DFT results

Within B3LYP, In2Ga2AlP4As in Cm (remark: doubtful: it includes the strain energy of another functional's geometry) is found to have a mixing enthalpy with respect to Cm Ga4AlP4As and Cm In4AlP4As of 17.04 meV/atom.